First-principles data

When Si-N bond breaking by H2O (aqueous, Si3N4 cluster model Si(OH)2F-NHSiH3) (associative pathway in pure water, 3 extra explicit H2O) is calculated with r²SCAN-D4/SMD//B3LYP-D4 (remark: this method missed its lab check; in ωB97M-V/SMD it lies below a neighboring minimum, so is no barrier from that side), the G_rel of the 2nd TS (H transfer, 25 °C, reference: reactants at infinite separation) is 31.0 kJ mol⁻¹.